r2SCAN run on GaIn3Se3Te, sheet finished: theoretical electronic band gap = 1.71 eV
HSE06 run on (11-20)-oriented AsGaIn4Sb4 surface (R3m), 6.7 Å thick film (remark: doubtful: it includes the strain energy of another functional's geometry) finished: surface energy σ = 0.46 J m⁻²
r2SCAN run on Ga2AlPSb2 (I-4m2), Se substituting for Sb, 1 in 10 finished: lattice parameter a = 4.184 angstrom, c lattice constant = 17.69 angstrom, average distance from the dopant site to its 4 nearest neighbors = 2.582 angstrom, ΔV/V (per-atom volumes) = -0.664 %
r2SCAN run on intermetallic Ag5Al4 (I4/mmm) finished: mean atomic volume = 16.4 Å³ per atom
PBEsol run on Ti2In (Cmcm), Mg substituting for In, 1 in 12 finished: substitutional energy = 1.11 eV
HSE06 run on Hf6Fe5Ni (Immm), (001) surface, 19.8 Å film finished: theoretical electronic band gap = 0.00 eV
r2SCAN+SOC run on barium palladium phosphide (BaPdP) (P-6m2), (11-20) slab, 4.2 Å thick film (remark: doubtful) finished: density of states within about 0.2 eV of the Fermi energy = 0.883 states/eV per atom
r2SCAN run on zirconium palladium antimonide (ZrPd9Sb2) (P4/mmm), point defect O(i)^×, 24-atom supercell finished: displacement d_max of the most displaced host atom = 0.357 angstrom